Calculated properties

ωB97M-V//ωB97X-D3(BJ) predicts that the gas-phase dissociation Nb(NtBu)Cl3⁺ → NbCl3 + NtBu⁺ (rearranged) (remark: not checked against measurements; the double hybrid and the other functionals disagree) has an energy change on dissociation at 0 K of 2.08 eV.